Task: estimate the DFT (PBE) result for a zinc-blende mercury sulfide(110) slab (16.6 Å thin film) (remark: doubtful: it includes the strain energy of another functional's geometry).
Answer: surface energy σ 0.17 J/m^2

Task: estimate the DFT (PBEsol) result for the (001) surface of Pd (Fm-3m) (11.7 Å film).
Answer: DOS within ~0.2 eV of EF 2.099 states/eV per atom

Task: estimate the DFT (LDA) result for the (010) surface of NiCu3 (C2/m) (6.3 Å film) (remark: doubtful).
Answer: DOS within ~0.2 eV of EF 0.544 states/eV per atom

Task: estimate the hybrid DFT (HSE06) result for Fe substituting for Pt in half-Heusler ScPtSb (F-43m) (1-in-8 replacement).
Answer: computed energy gap between occupied and unoccupied states 0.228 eV and largest on-site spin moment 2.374 Bohr magnetons

Q: What does MACE-MPA-0 (machine-learned potential) give for a neutral In vacancy in tetragonal ordered In0.5Ga0.5N (P-4m2) (32 atoms per supercell, pure elements as reference)?
A: The defect formation energy is 5.00 eV.

Q: What does r2SCAN+D3(BJ) give for Cl substituting for F in LiF (Fm-3m) (1 in 27)?
A: The substitutional energy is 3.72 eV.

Task: estimate the EAM (force field) result for an orthorhombic ordered W0.75Mo0.25(010) slab (Cmmm) (6.7 Å thin film).
Answer: surface energy σ 2.47 J/m^2

Task: estimate the DFT (PBEsol) result for monoclinic ordered Ga0.8Al0.2Bi (Cm).
Answer: a-axis lattice constant 7.742 angstrom, length of lattice vector b 22.43 angstrom and lattice parameter c 4.469 angstrom

Task: estimate the DFT (PBE) result for a cubic cobalt(001) slab (Fm-3m) (8.7 Å thin film) (remark: doubtful: it includes the strain energy of another functional's geometry).
Answer: surface energy σ 2.48 J/m^2
As measured, Co (Fm-3m) has a mean surface energy of 1.95 J/m² (solid at melting point).

Q: What does DFT (r2SCAN) give for Se substituting for Cl in orthorhombic calcium chloride (Pnnm) (1-in-16 replacement)?
A: The a-axis lattice constant is 6.252 angstrom, the length of lattice vector b is 6.544 angstrom, the lattice parameter c is 4.168 angstrom, the doped-site bond distance d_avg, averaged over the 3 nearest neighbours is 2.903 angstrom and the per-atom volume change ΔV/V0 is 0.834 %.

Task: estimate the DFT (PBEsol) result for a neutral Al antisite on the Ga site (site 1 of 3) in monoclinic ordered Ga1.5Al0.5O3 (Cm) (periodic cell with 30 atoms).
Answer: average outward displacement of the defect's nearest neighbors -0.058 angstrom and largest atomic shift in the host crystal 0.081 angstrom

Q: What does DFT (PBEsol) give for a monoclinic Ir1 O4 Ti1(010) slab (P21/c) (7.3 Å thin film)?
A: The surface energy σ is 1.65 J/m^2.

Q: What does DFT (PBE) give for a thin film exposing the (110) face of cobalt aluminide (roughly 8 angstroms thick)?
A: The a-axis lattice constant is 2.851 angstrom, the length of lattice vector b is 4.032 angstrom, the nearest-neighbor distance averaged over all atoms is 2.437 angstrom and the height difference Δz between the highest and lowest atoms is 6.237 angstrom.

Task: estimate the DFT (LDA) result for Mn on a lattice site in body-centered cubic niobium (doped with 6.25% manganese).
Answer: DOS within ~0.4 eV of EF 1.142 states/eV per atom

Q: What does DFT (LDA) give for a tetragonal ordered AlP0.2As0.8(100) slab (I-4) (8.9 Å thin film) (remark: doubtful: it includes the strain energy of another functional's geometry)?
A: The surface energy σ is 1.51 J/m^2.

Q: What does DFT (PBEsol) give for a 3C-silicon carbide(110) slab (F-43m) (9.3-Å-thick slab passivated with hydrogen)?
A: The computed direct band gap is 1.978 eV.
Experiment gives bulk SiC (cubic, F-43m) a smallest direct gap of 6.0 eV (300 K).

Task: estimate the PET-OMat-S (machine-learned potential) result for the (110) surface of L10 TiGa (P4/mmm) (15.7 Å film).
Answer: surface energy σ 1.38 J/m^2

Task: estimate the DFT (LDA) result for a monoclinic ordered AlP0.25As0.5Sb0.25(010) slab (Cm) (6.1 Å thin film) (remark: doubtful: it includes the strain energy of another functional's geometry).
Answer: surface energy σ 0.88 J/m^2

Task: estimate the PW91 result for a neutral N vacancy (site 1 of 3) in rhombohedral ordered Sc0.8In0.2N (R-3m) (30 atoms per supercell, pure elements as reference) (remark: doubtful: it includes the strain energy of another functional's geometry).
Answer: defect formation energy 3.48 eV

Task: estimate the DFT (r2SCAN) result for a neutral O vacancy in trigonal Ag5 O6 Pb2 (P-31m) (periodic cell with 26 atoms).
Answer: DOS within ~0.4 eV of EF 0.171 states/eV per atom

Q: What does DFT (LDA) give for a L12 Fe3Ni(111) slab (6.0 Å thin film)?
A: The magnetic moment is 1.96 μB per atom.

Q: What does DFT (PBE) give for alpha-tungsten disilicide?
A: The a-axis lattice constant is 3.228 angstrom, the lattice parameter c is 7.869 angstrom, the crystallographic density Dx is 9.720 g/cm3, the nearest-neighbor distance averaged over all atoms is 2.613 angstrom and the smallest interatomic separation is 2.605 angstrom.
Measurements on it find a = 3.21, c = 7.88 Å (tetragonal) and a density of 9.8 g/cm³.

Task: estimate the MS2 result for a rhombohedral Al1 Ga1 Mg1 O4(11-20) slab (R3m) (4.7 Å thin film).
Answer: electron affinity (EA) 3.54 eV

Task: estimate the revTPSS result for a thin film exposing the (110) face of N2 Sc1 Y1 (roughly 10 Å in thickness, corresponding to a {100} face of the cubic parent) (remark: doubtful: the gap is so narrow that the bands may be crossed or inverted).
Answer: computed direct band gap 0.137 eV